BaSi$_2$ in P6/mmm, No. 191 | PBE | average DOS within approximately ±0.2 eV of the Fermi level: 0.635 states/eV per atom | ⟨v$_F$⟩: 5.468 10⁵ m/s | relative total energy (Pnma phase taken as zero): 40.75 meV atom⁻¹
InBAsSb in Pmm2 | PBE | average DOS within approximately ±0.2 eV of the Fermi level: 0.486 states/eV per atom | ⟨v$_F$⟩: 6.621 10⁵ m/s
PbSnPF in Amm2 | PBEsol | average DOS within approximately ±0.2 eV of the Fermi level: 0.242 states/eV per atom | ⟨v$_F$⟩: 4.980 10⁵ m/s
WNbSe$_2$Te$_2$ in P3m1, No. 156 | rev-vdW-DF2 | average DOS within approximately ±0.2 eV of the Fermi level: 0.573 states/eV per atom
NbMoCo$_6$ in P$\bar{6}$m2, No. 187, under uniaxial strain of -0.75% in the [0001] direction | LDA (VWN) | average DOS within approximately ±0.2 eV of the Fermi level: 1.049 states/eV per atom | maximum spin magnetic moment on a single atom: 0.000 μ_B
NiW$_2$ in Fm$\bar{3}$m, No. 225 | r2SCAN | average DOS within approximately ±0.2 eV of the Fermi level: 1.169 states/eV per atom
magnesium copper oxide MgCuO2 in P4/nmm, tetragonal, lattice parameters set to MgSnO2 values | rev-vdW-DF2 (remark: doubtful) | average DOS within approximately ±0.2 eV of the Fermi level: 0.337 states/eV per atom
FePtNi6 in Pmm2, -0.5% biaxial strain in the (001) plane | PBE | average DOS within approximately ±0.2 eV of the Fermi level: 1.301 states/eV per atom | spin polarisation near the Fermi level: -72.25 % | maximum spin magnetic moment on a single atom: 2.927 μ_B | E$_{strain}$: 0.579 meV atom⁻¹ | mean in-plane stress (negative in compression): -1.585 GPa
MnP-type PdSi | rev-vdW-DF2 | average DOS within approximately ±0.2 eV of the Fermi level: 0.286 states/eV per atom
MoN in P6$_3$/mmc, No. 194 | optB88-vdW | average DOS within approximately ±0.2 eV of the Fermi level: 0.390 states/eV per atom
L12 Ni3Pt in Pm-3m | LDA | average DOS within approximately ±0.2 eV of the Fermi level: 1.655 states/eV per atom | spin polarisation near the Fermi level: -63.90 % | maximum spin magnetic moment on a single atom: 0.696 μ_B
Pb$_2$TiTaO$_6$ in P4/mmm, No. 123, under uniaxial strain of -1% in the [100] direction | LDA | average DOS within approximately ±0.2 eV of the Fermi level: 0.292 states/eV per atom